Calculated properties

| compound | space group | functional | result |
|---|---|---|---|
| Hf3CB2 | I4/mmm | SevenNet-l3i5 (machine-learned potential) | average volume per atom 13.6 Å³/atom |
| A15 Ta₃Au | - | DFT (PBEsol) | electronic density of states near the Fermi level (within about 0.2 eV) 1.469 states/eV per atom |
| Ir4Sn3Pb5 | P-43m | HSE06 hybrid DFT | formation energy per atom -0.07 eV/atom |
| V3Ta2NbC6 | P-3m1 | r2SCAN meta-GGA | ρ 9.323 g cm⁻³; mean NN distance 2.142 angstrom; a-axis length 3.067 angstrom; length of lattice vector c 14.86 angstrom; mean V-site bond distance (CN = 6) 2.125 angstrom |